DFT results

| Crystal | Symmetry | System | Theory | Remark | Surface formation energy [J m⁻²] |
|---|---|---|---|---|---|
| hexagonal K3TlAt4(11-20) slab | #194 | - | r²SCAN+rVV10 | - | 0.11 |
| V5O6 | P-1 | (101) surface | DFT-r2SCAN | - | 1.69 |
| Cs2KAs | F-43m | (331) surface | DFT-r2SCAN | perhaps lowered by a distortion | 0.19 |
| orthorhombic Ba3Sn4Ge2(011) slab | #62 | - | DFT-r2SCAN | - | 0.45 |
| cubic Cu3In2Ga3P2S6(110) slab | #217 | - | r²SCAN+rVV10 | - | 0.74 |
| orthorhombic Na2SnTe2S(310) slab | #36 | - | r²SCAN+rVV10 | perhaps lowered by a distortion | 0.23 |
| triclinic LiLa3HfTiO9(20-1) slab | #2 | - | DFT-r2SCAN | - | 1.23 |
| LuCo2Zn4 | I4/mmm | (100) surface | DFT-r2SCAN | - | 1.70 |
| rhombohedral Ti6Mo2Ge(12-32) slab | #148 | - | DFT-r2SCAN | - | 1.99 |
| Mn2Fe2Co | R3m | (10-11) surface | DFT-r2SCAN | - | 2.13 |
| rhombohedral NaMn3AlO8(01-12) slab | #166 | - | DFT-r2SCAN | - | 1.12 |
| monoclinic LuBi2Pa3O12(13-1) slab | #12 | - | DFT-r2SCAN | - | 0.77 |
| tetragonal Hf2Ni9Ge(112) slab | #123 | spin polarisation off | DFT-r2SCAN | - | 2.33 |
| orthorhombic ScHg2Sn(221) slab | #63 | - | r²SCAN+rVV10 | - | 0.80 |
| HfTiC | P4/mmm | (110) surface | DFT-r2SCAN | - | 1.71 |
| monoclinic Nd2TiVO6(10-1) slab | #15 | - | DFT-r2SCAN | - | 1.28 |